Crystal; Space group; System; Functional; Remark; Result
β-Si3N4; P63/m; C on N's site next to interstitial H, on the N site with 3 Si neighbours at a mean 1.74 Å, net spin 1 μB at charge -1 and 0 μB at charge -2, in a metastable form at charge -1; r2SCAN; "one charge is never the lowest (negative U); the pair isn't bound at some charges; one vibration describes it poorly; such values missed their lab check"; "Huang–Rhys S of the final charge state -1 after a vertical transition at the geometry of charge state -2 8.1; effective phonon energy at charge -1, -1/-2 configuration coordinate 191 meV; Huang–Rhys S of the final charge state -2 after a vertical transition at the geometry of charge state -1 20; effective phonon energy at charge -2, -1/-2 configuration coordinate 153 meV; photoluminescence linewidth at 0 K for recombination of a valence-band hole with the defect in charge state -2 0.54 eV"
gallium nitride (GaN); -; F–S complex (F_N–S_N), total magnetic moment 0 μB for q = +3 and 1 μB for q = +2, metastable configuration at q = +3; HSE06; "one charge is never the lowest (negative U); the pair isn't bound at some charges; one vibration describes it poorly; from an extrapolated curve; such values missed their lab check"; Huang–Rhys S of the final charge state +2 after a vertical transition at the geometry of charge state +3 37
sinoite (disilicon dinitride oxide); -; F substituting for O (F_O), spin-polarized, total moment 0 μB at charge state +1 and 1 μB at charge state 0; HSE06; "one charge is never the lowest (negative U); one vibration describes it poorly; from an extrapolated curve; such values missed their lab check"; Huang–Rhys S of the final charge state 0 after a vertical transition at the geometry of charge state +1 77
o-hafnium oxide; Pca21; N substituting for O (N_O), O site with 3 Hf ligands, mean bond length 2.10 Å, net spin moment 0 μB when the charge is +1 and 1 μB when it is 0; DD-r2SCAN; "a lower electronic state was found; one vibration describes it poorly; such values missed their lab check"; "Huang–Rhys S of the final charge state +1 after a vertical transition at the geometry of charge state 0 36; effective phonon energy at charge +1, +1/0 configuration coordinate 56 meV; Huang–Rhys S of the final charge state 0 after a vertical transition at the geometry of charge state +1 120; effective phonon energy at charge 0, +1/0 configuration coordinate 37 meV"
diamond cubic Si; Fd-3m; interstitial Si, net spin 1 μB at charge +1 and 0 μB at charge 0, in a metastable form at charge +1; DD-r2SCAN; "one charge is never the lowest (negative U); one vibration describes it poorly; such values missed their lab check"; "Huang–Rhys S of the final charge state +1 after a vertical transition at the geometry of charge state 0 28; effective phonon energy at charge +1, +1/0 configuration coordinate 13 meV; Huang–Rhys S of the final charge state 0 after a vertical transition at the geometry of charge state +1 28; effective phonon energy at charge 0, +1/0 configuration coordinate 16 meV; PL FWHM (0 K, electron capture, initial charge +1) 0.13 eV"
alpha-quartz germanium dioxide; -; B substituting for Ge (B_Ge), spin-polarized, total moment 1 μB at charge state 0 and 0 μB at charge state -1; HSE06; "one vibration describes it poorly; such values missed their lab check"; "Huang–Rhys S of the final charge state 0 after a vertical transition at the geometry of charge state -1 39; effective phonon energy at charge 0, 0/-1 configuration coordinate 21 meV; Huang–Rhys S of the final charge state -1 after a vertical transition at the geometry of charge state 0 40; effective phonon energy at charge -1, 0/-1 configuration coordinate 54 meV; PL FWHM (0 K, electron capture, initial charge 0) 0.46 eV"
A-type lanthanum oxide; -; vanadium substituting for La, spin-polarized, total moment 2 μB at charge state 0 and 3 μB at charge state -1; HISS; "one vibration describes it poorly; such values missed their lab check"; "Huang–Rhys S of the final charge state 0 after a vertical transition at the geometry of charge state -1 46; effective phonon energy at charge 0, 0/-1 configuration coordinate 52 meV; effective phonon energy at charge -1, 0/-1 configuration coordinate 19 meV"
c-indium oxide; -; Te substituting for O (Te_O), total magnetic moment 0 μB for q = +6 and 1 μB for q = +5, metastable configuration at q = +6; r2SCAN; "it has rearranged away from the named sites; a lower state was found; one charge is never the lowest (negative U); an unsure charge correction; one vibration describes it poorly; from an extrapolated curve; such values missed their lab check"; Huang–Rhys S of the final charge state +5 after a vertical transition at the geometry of charge state +6 56